Simulation summary

Within LDA, HfSn2SiO8 in C2/m, no. 12 is found to have a hole mass (harmonic mean over directions) of 1.736 m_e.